Computed values

* wurtzite-derived BeSiN2, Au on the Be site, 1 of 8 replaced: HSE06 a 5.057 Å, lattice constant b 5.858 Å, lattice parameter c 4.718 Å, avg. dopant–NN distance (4 neighbors) 2.131 Å, relative change in mean atomic volume 5.476 %
* In6NPAs4 (Pm), neutral In vacancy (site 1 of 6), 24-atom cell, from the pure elements: PBEsol formation energy 3.26 eV
* AlZn3La (No. 107): r2SCAN N(E) within ~0.2 eV of EF 0.397 states/eV per atom
* NiLiNaKO2 (No. 119): r2SCAN cell volume per atom 14.6 Å3/atom